Computed values

* VSc₂FeO₆ [P1]: r²SCAN+U mean Bader charge (Fe) 1.48 e, mean Bader charge (Sc) 2.10 e, mean Bader charge (V) 2.19 e, mean Bader charge (O) -1.31 e
* Mo₃VTi₂ [Cmmm]: DFT (r2SCAN) mean Bader charge (Ti) 1.08 e, mean Bader charge (V) 0.60 e, mean Bader charge (Mo) -0.92 e
* Ir₅NiMg₂B₂ [P4/mbm]: DFT (r2SCAN) mean Bader charge (Mg) 1.66 e, mean Bader charge (Ni) 0.25 e, mean Bader charge (Ir) -0.77 e, mean Bader charge (B) 0.14 e
* VAgI₃ [R3̄]: r²SCAN+U+rVV10 mean Bader charge (Ag) 0.31 e, mean Bader charge (V) 1.22 e, mean Bader charge (I) -0.51 e
* SrIrAs2 [R-3m]: DFT (r2SCAN) mean Bader charge (Sr) 1.39 e, mean Bader charge (Ir) -0.50 e, mean Bader charge (As) -0.44 e
* Al₁₃Co₄ [C2/m]: DFT (r2SCAN) mean Bader charge (Co) -3.96 e, mean Bader charge (Al) 1.22 e
* TlGdP₂O₈ [I4̄m2]: DFT (r2SCAN) mean Bader charge (Tl) 1.88 e, mean Bader charge (Gd) 2.28 e, mean Bader charge (P) 3.87 e, mean Bader charge (O) -1.49 e
* Zn₂CoSi [P6₃/mmc]: DFT (r2SCAN) mean Bader charge (Co) -0.80 e, mean Bader charge (Zn) 0.29 e, mean Bader charge (Si) 0.22 e
* TlRb₃Te₂O₈ [P3̄m1]: DFT (r2SCAN) mean Bader charge (Rb) 0.89 e, mean Bader charge (Tl) 0.88 e, mean Bader charge (Te) 3.09 e, mean Bader charge (O) -1.22 e
* RaCaCl4 [P2/c]: r²SCAN+rVV10 mean Bader charge (Ra) 1.66 e, mean Bader charge (Ca) 1.61 e, mean Bader charge (Cl) -0.82 e
* CaBa₂Cl₆ [Immm]: r²SCAN+rVV10 mean Bader charge (Ba) 1.62 e, mean Bader charge (Ca) 1.66 e, mean Bader charge (Cl) -0.82 e
* ZnCu₂RhBa₄ [P6̄m2]: r²SCAN+rVV10 mean Bader charge (Ba) 0.77 e, mean Bader charge (Rh) -1.18 e, mean Bader charge (Cu) -0.64 e, mean Bader charge (Zn) -0.63 e